Zn3CdAs4O14 (#1) was studied in LDA (remark: doubtful: it includes the strain energy of another functional's geometry), where its formation energy equals -1.51 eV/atom.
Within r2SCAN, a substitutional Si impurity at the B site (site 2 of 2) in Ca4LuB3O10 (#8) (sublattice concentration 1/6) is found to have a lattice constant a of 8.105 Å, a lattice constant b of 16.10 Å, a lattice constant c of 3.530 Å, a mean distance from the doped site to its 3 nearest neighbours of 1.611 Å and a change in volume per atom of 2.583 %.
Pt2ZnGa2 (#127) was studied in HSE06, where its calculated band gap equals 0.00 eV.
The (11-20) surface of Nb4AgSnC2 (P-6m2) (6.3 Å film) was studied in r2SCAN, where its work function equals 3.71 eV.
Within r2SCAN, a neutral H interstitial in U2IrC2 (I4/mmm) (25-atom cell) is found to have a density of states within about 0.4 eV of the Fermi level of 0.891 states/eV per atom, a spin polarisation near the Fermi level of 66.87 %, a net spin moment of the cell of 13.02 μB and a largest spin moment on one atom of 1.199 μB.
Within PBEsol+D3, B12SbP (#160) (remark: doubtful: it includes the strain energy of another functional's geometry) is found to have an energy of mixing from B6Sb and B6P in the R-3m structure of 26.74 meV/atom.
The (110) surface of Y2PdGe (P21/m) (10.0 Å film) was studied in HSEsol, where its calculated band gap equals 0.00 eV.
Within PBEsol, IrCu (C2/m) is found to have a lowest optical phonon at the zone centre (negative if imaginary) of 84.66 cm⁻¹.
Within PET-MAD-S 1.6 (machine-learned potential), SrCu2Sn (#166) is found to have a lowest optical phonon at the zone centre (negative if imaginary) of 47.84 cm⁻¹.
Within HSE06, Sr2TaNO3 (#63) is found to have a calculated widest gap near the Fermi level of 2.011 eV and a calculated gap between filled and empty levels of 2.011 eV.
Within HISS+SOC, the (110) surface of In2PBi (I-42d) (4.5 Å film) is found to have a calculated smallest direct gap of 1.875 eV.
The (001) surface of RbAuBr4 (P21/c) (17.5 Å film) was studied in sX-LDA, where its calculated smallest direct gap equals 1.892 eV.